DFT results

According to PBEsol+SOC, Pt2IrCu3 intermetallic (#123) has a mean density of states in a window of roughly ±0.2 eV centred on EF of 1.178 states/eV per atom.
At the SOGGA level, V2AlC MAX phase (P63/mmc) (-3% uniaxial strain along [11-20]) shows a mean density of states in a window of roughly ±0.2 eV centred on EF of 0.534 states/eV per atom, an energy relative to the unstrained structure of 11.66 meV/atom and an axial stress under uniaxial loading (tensile positive) of -10.54 GPa.
According to DFT (PBEsol), Cd2SSe (#141) (under biaxial strain of +1.5% in the (001) plane) has a mean density of states in a window of roughly ±0.2 eV centred on EF of 0.228 states/eV per atom, an energy relative to the unstrained structure of 3.947 meV/atom and an average of the two in-plane principal stresses (tension taken as positive) of 1.930 GPa.
At the v2-sregTM level, IrCu2 (P-62m) shows a mean density of states in a window of roughly ±0.2 eV centred on EF of 0.622 states/eV per atom.
At the PBEsol+SOC level, Ba3CoO6 (C2/m) (on the lattice of Ba3IrO6) shows a mean density of states in a window of roughly ±0.2 eV centred on EF of 0.700 states/eV per atom, a maximum local spin moment of 1.502 μB and a largest absolute orbital contribution to an atom's magnetic moment of 0.038 μB.
According to HISS, the cobalt silicide Co3Si (#221) (under biaxial strain of +0.75% in the (111) plane) has a mean density of states in a window of roughly ±0.2 eV centred on EF of 0.148 states/eV per atom, a degree of spin polarisation around EF of 74.03 %, a maximum local spin moment of 1.724 μB, an energy relative to the unstrained structure of 1.523 meV/atom and an average of the two in-plane principal stresses (tension taken as positive) of 2.776 GPa.
At the HSE06 hybrid DFT level, the barium tin zinc antimonide BaSnZnSb2 (#36) shows a mean density of states in a window of roughly ±0.2 eV centred on EF of 0.078 states/eV per atom.
According to DFT (PBEsol), the lanthanum copper silicide LaCu3Si (#99) has a mean density of states in a window of roughly ±0.2 eV centred on EF of 0.597 states/eV per atom, a Voigt–Reuss–Hill shear modulus of 41.00 GPa, a polycrystalline Young's modulus (Hill) of 109.0 GPa, a C11 of 185.6 GPa, a C12 of 47.06 GPa and a C13 of 81.55 GPa.
At the EV93 level, La2Au3Sb (Pmm2) shows a mean density of states in a window of roughly ±0.2 eV centred on EF of 0.510 states/eV per atom.
According to r2SCAN+SOC, the tantalum silicide TaSi (#62) has a mean density of states in a window of roughly ±0.2 eV centred on EF of 0.470 states/eV per atom.
According to r2SCAN meta-GGA, ZrRuPdGa intermetallic (#216) has a mean density of states in a window of roughly ±0.2 eV centred on EF of 0.655 states/eV per atom, a mean Fermi velocity ⟨vF⟩ of 4.011 10⁵ m/s, a Drude plasma energy ħω_p averaged over directions of 4.480 eV and a direction-averaged resistivity scaling figure of merit (ρ0λ) of 10.70 10⁻¹⁶ Ω m².
According to OFR2, the iridium nickel gallium boride IrNi2GaB (#123) has a mean density of states in a window of roughly ±0.2 eV centred on EF of 0.529 states/eV per atom.